Task: estimate the WC result for the (010) facet of beta-ZrSi (Cmcm, No. 63) (thickness t = 5.0 Å).
Answer: vacuum work function 3.30 eV

Task: estimate the DFT-LDA result for the (11-20) facet of AgCo (P-6m2, No. 187) (thickness t = 8.0 Å).
Answer: vacuum work function 4.31 eV

Task: estimate the DFT-LDA result for Ir2PdNi3Si3 (Amm2) (remark: doubtful: it includes the strain energy of another functional's geometry).
Answer: energy relative to the composition-weighted average of PdNiSi and IrNiSi in their P-62m forms -2.422 meV atom⁻¹

Q: What does GGA-PBE give for InVB2O6 (R-3, No. 148)?
A: The magnetic moment is 0.20 μ_B/atom.

Q: What does GGA-PBE give for the (11-20) facet of CuPt-ordered Ga2AsSb (R3m, No. 160) (thickness t = 6.2 Å)?
A: The electron affinity (EA) is 4.60 eV.

Task: estimate the GGA-PBE result for a neutral vacant P site (Vac_P) in chalcopyrite ZnGeP2 (32 atoms per supercell).
Answer: avg. 1NN radial relaxation around the defect (+ outward, − inward) 0.056 Å and largest displacement of a host atom 0.410 Å

Q: What does rev-vdW-DF2 give for a neutral vacant Re site (Vac_Re) in ReNCl4 (I4, No. 79) (24 atoms per supercell)?
A: The total spin moment m_s of the cell is 0.998 μ_B and the maximum local spin moment is 0.348 μ_B.

Task: estimate the PBE+D3(BJ) result for a neutral S vacancy in ZrTiS2Se2 (P-3m1) (24-atom cell).
Answer: avg. 1NN radial relaxation around the defect (+ outward, − inward) 0.259 Å and largest displacement of a host atom 0.269 Å

Q: What does r2SCAN+D3(BJ)-ATM give for Te-site I (I_Te) in a sheet of BiSbSe2Te (substituted fraction x = 1/7) (remark: doubtful: it includes the strain energy of another functional's geometry)?
A: The substitution energy E_sub is 0.06 eV.

Task: estimate the GGA-PBEsol result for In2Fe2CSe (P4mm).
Answer: density of electronic states g(E) within roughly 0.4 eV on either side of the Fermi level 0.582 states/eV per atom

Q: What does r2SCANh give for SnC (P63mc, No. 186)?
A: The theoretical largest spacing between adjacent energy levels near the Fermi level is 1.603 eV and the theoretical gap between the highest occupied and lowest unoccupied levels is 1.603 eV.

Q: What does PBE+D3(BJ) give for an atomically thin sheet of AlCl3 (C2/m, No. 12) (number of layers: 1)?
A: The ionization potential (IP) is 7.91 eV.

Q: What does GGA-PBE give for Sn-site Ga (Ga_Sn) in SnO2 (P3121, No. 152) (dopant: Ga, 11.1%)?
A: The lattice constant a is 5.460 Å, the unit-cell edge length c is 6.323 Å, the average nearest-neighbor distance at the 4-coordinate dopant site is 1.859 Å and the change in average atomic volume is -2.480 %.

Task: estimate the GGA-PBE result for neutral S on the Se site (S_Se) in a sheet of Sn2SeS3 (36 atoms per supercell).
Answer: ionization potential (IP) 6.53 eV

Task: estimate the optB88-vdW result for SnSi2Ge3 (P3m1, No. 156).
Answer: density of electronic states g(E) within roughly 0.4 eV on either side of the Fermi level 0.051 states/eV per atom

Task: estimate the GGA-PBEsol result for a neutral vacant Pb site (Vac_Pb) in galena (PbS) (S-rich environment, 32 atoms per supercell).
Answer: defect formation enthalpy ΔH_f 1.27 eV

Task: estimate the PBE+D3(BJ) result for BiSbSTe2 (C2/m, No. 12).
Answer: volume 29.7 Å³ per atom

Q: What does GGA-PBEsol give for Cr2S3 (R-3)?
A: The maximum local spin moment is 2.354 μ_B.
As measured, Cr2S3 (R-3) has an ordered moment of 1.36 μB (β, for Cr, 4.2 K, Cr II site).

Task: estimate the r²SCAN result for P-site Ge (Ge_P) (next to 1 Al and 3 In) in AlIn3P2As2 (R3m, No. 160) (dopant: Ge, 12.5%) (remark: doubtful: the moment doesn't fit the electron count, so bands are partly filled on this k-mesh).
Answer: total spin moment m_s of the cell 0.556 μ_B and maximum local spin moment 0.080 μ_B

Task: estimate the PET-OMat-S+D3(BJ) (machine-learned potential) result for Bi2SSeTe (R3m, No. 160) (remark: without LO-TO splitting).
Answer: highest optical phonon frequency at Γ 203 1/cm

Task: estimate the r²SCAN result for GaGdMg (P-62m, No. 189).
Answer: magnetic moment 2.36 μ_B/atom

Task: estimate the GGA-PBEsol result for VZn3 (Pm-3m).
Answer: density of electronic states g(E) within roughly 0.4 eV on either side of the Fermi level 0.498 states/eV per atom

Q: What does GGA-PBE give for GeSi5N8 (I-4, No. 82)?
A: The theoretical largest spacing between adjacent energy levels near the Fermi level is 3.551 eV and the theoretical gap between the highest occupied and lowest unoccupied levels is 3.551 eV.

Q: What does GGA-PBE give for the (110) facet of NiMoSi (F-43m, No. 216) (thickness t = 4.0 Å)?
A: The surface formation energy is 1.71 J/m².